Cmcm ScSi(010) on I-42d CuAlTe2(110)
functional: r2SCAN+rVV10
minimum atom–atom distance between film and substrate: 2.39 angstrom
dipole potential step across the interface: -1.99 eV

P63/mmc Ta2GaC(0001) on C2/c SnNb2O6(100)
functional: r2SCAN+rVV10
minimum atom–atom distance between film and substrate: 2.15 angstrom
dipole potential step across the interface: 1.60 eV

hexagonal C(0001) on top of hexagonal BaNiO3(10-10)
functional: r2SCAN+rVV10
minimum atom–atom distance between film and substrate: 3.10 angstrom
dipole potential step across the interface: 0.27 eV

cubic ScAl3(110) on top of c-BN(110)
functional: r2SCAN+rVV10
minimum atom–atom distance between film and substrate: 2.04 angstrom
dipole potential step across the interface: -0.98 eV